Crystal & Symmetry & System & Functional & Result \\
\hline
Au₄Pd₂Pr & I4/mmm & - & r²SCAN & density ρ 14.27 g/cc; energy above the convex hull of competing phases 33 meV atom⁻¹; density of states at the Fermi energy 0.39 per eV per atom \\
magnesium telluride & F4̄3m & - & DD-r2SCANH with spin-orbit coupling & offset of the lowest direct gap above the band gap computed with DD-r²SCANH 0.00 eV \\
LaZn2PN4 & I-42m & - & BSE on r2SCAN & N K-edge linear dichroism 1.27 Mb; redshift of the first nitrogen K-edge peak from the conduction band onset by the Bethe-Salpeter equation -0.2 eV \\
As₁₆Te₃ & R3̄m & - & Meep, on r2SCAN+rVV10 & 248 nm extinction ratio as a wire-grid polarizer 23.0 dB; transmittance of the wire-grid polariser at a wavelength of 248 nm 50 % \\
AuCaP & P6₃/mmc & - & r²SCAN & net magnetic moment μ 0.00 Bohr magnetons per atom \\
NbOsB & Pbam & - & r²SCAN & V/N 12.3 Å^3/atom \\
CdPd₃H & Pm3̄m & element: H & r2SCAN, harmonic & one-dimensional root-mean-square displacement of hydrogen at 298 K from r2SCAN 0.262 Å \\
SnBe₂GeP₄ & I4̄ & - & HSE06 & computed minimum vertical gap between the valence and conduction bands 1.83 eV; computed E_gap with SO coupling 1.58 eV; density ρ 3.73 g/cc; energy above the convex hull of competing phases 18 meV atom⁻¹ \\